Calculated properties

1. Cu₅Sn (R32, No. 155): SOGGA heat of formation -0.02 eV per atom
2. GaVO₄ (Fd3̄m, No. 227): r2SCAN+D3(BJ)-ATM heat of formation -2.21 eV per atom
3. W₂IrPt (I4/mmm, No. 139): RPA@r2SCAN heat of formation -0.25 eV per atom
4. ordered KMg₀.₅Cd₀.₅Sb (P4̄m2, No. 115): vdW-DF-C09 heat of formation -0.56 eV per atom
5. TiNb5W2Al4 (I4mm): DFT-r2SCAN heat of formation -0.19 eV per atom
6. Fr₂AsOClF₄ (I4mm, No. 107): r2SCAN+D3(BJ) (remark: doubtful: it includes the strain energy of another functional's geometry) heat of formation -2.29 eV per atom
7. Zr₂GaC (R3̄m, No. 166): RPA@r2SCAN heat of formation -0.82 eV per atom
8. CdP₂ (P3̄m1, No. 164): RPA@r2SCAN heat of formation 0.10 eV per atom